{"compound": "Mg3CdSe4", "space_group": "Cmmm", "system": "on the lattice of Mg3ZnSe4", "method": "PBEsol", "computed smallest direct gap [eV]": 0.847}
{"compound": "ZnHgTe2", "space_group": "P-4m2, #115", "method": "PET-OMAD-S (machine-learned potential)", "volume [Å^3/atom]": 31.2}
{"compound": "ZrTi3Ag4", "space_group": "P4mm, #99", "method": "r2SCAN", "resistivity ρ at 300 K [μΩ-cm]": 22.4}
{"compound": "Cd2TeSe", "space_group": "P-4m2", "method": "PBEsol", "maximum phonon frequency at Γ (simulation cell) [cm^-1]": 173.3, "ΔH_mix relative to CdTe (F-43m) and CdSe (F-43m) [meV/atom]": 13.54}
{"compound": "TiCu5", "space_group": "F-43m, #216", "method": "LDA", "DOS near EF (about ±0.2 eV) [states/eV per atom]": 0.698}
{"compound": "Rb2NaInI3Cl", "space_group": "Pm, #6", "method": "r2SCAN", "remark": "doubtful: the cell and its end members may not have kept one structure", "ΔH_mix relative to Rb2NaInI4 (P2/m) and Rb2NaInCl4 (P2/m) [meV/atom]": 19.32}
{"compound": "CdHgS2", "space_group": "R3m, #160", "method": "HSE06", "volume [Å^3/atom]": 25.7}
{"compound": "TiSn3SSe7", "space_group": "P3m1, #156", "method": "SCAN", "hole effective mass (harmonic mean over directions) [mₑ]": 0.203}
{"compound": "GaAlN2", "space_group": "P4/mmm", "system": "at 12 GPa", "method": "WC", "volume [Å^3/atom]": 8.7}
{"compound": "Y6AlGaSe4", "space_group": "C2/m", "system": "+1.5% biaxial strain in the (001) plane", "method": "r2SCAN", "volume [Å^3/atom]": 25.3}
{"compound": "LiAgO2", "space_group": "C2/m", "method": "DD-RSH-CAM", "computed smallest direct gap [eV]": 3.320}
{"compound": "V6N", "space_group": "P-31m, #162", "method": "SCAN", "DOS near EF (about ±0.2 eV) [states/eV per atom]": 1.262}
{"compound": "Al2B4N3P3", "space_group": "C222, #21", "system": "-1.5% uniaxial strain along [100]", "method": "r2SCAN", "distance from phosphorus to the furthest atom in its first coordination sphere [Å]": 2.247, "strain averaged over the two transverse directions [%]": 0.484}
{"compound": "NbAgCoNi3", "space_group": "R3m, #160", "method": "BEEF-vdW", "volume [Å^3/atom]": 12.9}
{"compound": "Ta2Ti2CN", "space_group": "P-3m1, #164", "method": "PET-MAD-S 1.6 (machine-learned potential)", "ΔHf [eV per atom]": -1.10}
{"compound": "NiPdZn5", "space_group": "P4/mmm, #123", "method": "PBEsol", "frequency of the lowest Γ-point optical mode (negative values denote imaginary frequencies) [cm^-1]": 83.01}